{"formula": "adsorbed AlCl₃ on β-Si₃N₄(0001) with surface densities of 6.0 nm⁻² OH and 6.0 nm⁻² NH", "case": "0.67 intact molecules per nm²", "xc": "RPBE-D3//r2SCAN+rVV10", "remark": "not checked against measurements; the surface is metastable, as it has a lower form; a bond of the surface opens", "adsorption energy (against half a free Al2Cl6 molecule) [eV]": -1.32}
{"formula": "BH₃ adsorbed on OH-terminated amorphous SiO₂ (4.1 OH nm⁻²)", "case": "0.69 intact molecules per nm²", "xc": "HSE06-D3//r2SCAN+rVV10", "remark": "the same calculation in r2SCAN+rVV10 missed its lab check; one small patch, and a learned potential made the glass; the surface is metastable, as it has a lower form; at best metastable, as a reacted form is lower in r2SCAN+rVV10", "adsorption energy (against half a free B2H6 molecule) [eV]": 0.08}